DFT results

1. S₄Se₄Sn₃Zr in No. 12, Sb atom occupying a S lattice site (next to 3 Sn), 1 in every 8 substituted: GGA-PBEsol substitutional energy 0.49 eV
2. Ni₂Si₃ in No. 194, Pt atom occupying a Ni lattice site, 1 in every 12 substituted: GGA-PBEsol substitutional energy -0.14 eV
3. Cu₃GaGe₄Y₂ in No. 21, Li atom occupying a Cu lattice site (4-fold site), 1 in every 9 substituted: r²SCAN substitutional energy -0.66 eV
4. chalcopyrite copper gallium selenide in No. 122, Au atom occupying a Cu lattice site, 1 in every 10 substituted: PET-MAD-S 1.6+D3(BJ) (machine-learned potential) substitutional energy 0.89 eV
5. AsAuN₂Ti₄ in No. 187, P atom occupying an As lattice site, 1 in every 4 substituted: rMS-RPBEl (remark: doubtful: it includes the strain energy of another functional's geometry) substitutional energy -0.43 eV
6. AgCuIn4 in Fmmm, Pt substituting for Cu, 1 in 4: MACE-MPA-0 (machine-learned potential) substitutional energy -1.34 eV
7. AlLiO₄Zn₂ in No. 121, Si atom occupying an Al lattice site, 1 in every 5 substituted: HSE (remark: doubtful: it includes the strain energy of another functional's geometry) substitutional energy 1.79 eV
8. AgMgO₆Se₂ in No. 12, Sb atom occupying a Se lattice site, 1 in every 6 substituted: HSE (remark: doubtful: the cells may be in different spin or electronic states, so their differences needn't come from the stated change) substitutional energy -0.03 eV
9. AlGa₅Sn in No. 123, Pb atom occupying a Sn lattice site, 1 in every 4 substituted: r²SCAN substitutional energy -0.01 eV
10. GaO₂PS₂ in No. 1, Te atom occupying a S lattice site (site 1 of 2), 1 in every 12 substituted: HSE substitutional energy 1.12 eV
11. Al₂GeMgN₄ in No. 6, O atom occupying a N lattice site (next to 1 Al, 1 Ge and 2 Mg), 1 in every 16 substituted: r2SCAN+D3(BJ)-ATM substitutional energy -1.13 eV
12. Ba₄O₁₀Ru₃ in No. 64, Fe atom occupying a Ru lattice site (site 1 of 2), 1 in every 6 substituted: HSE (remark: doubtful: it includes the strain energy of another functional's geometry) substitutional energy -0.80 eV
13. BeHgS₂ in No. 115, In atom occupying a Hg lattice site, 1 in every 8 substituted: DFT-LDA (remark: doubtful: it includes the strain energy of another functional's geometry) substitutional energy 0.38 eV
14. B₂V₃ in No. 127, F atom occupying a B lattice site, 1 in every 12 substituted: OFR2 (remark: doubtful: it includes the strain energy of another functional's geometry) substitutional energy 1.05 eV
15. GaIn₂P₃ in No. 25, As atom occupying a P lattice site (site 4 of 4), 1 in every 12 substituted: HSE (remark: doubtful: it includes the strain energy of another functional's geometry) substitutional energy 0.02 eV
16. Hg₃SeTe₂ in No. 156, I atom occupying a Te lattice site (site 3 of 4), 1 in every 16 substituted: GGA-PBEsol (remark: doubtful: it includes the strain energy of another functional's geometry) substitutional energy -0.27 eV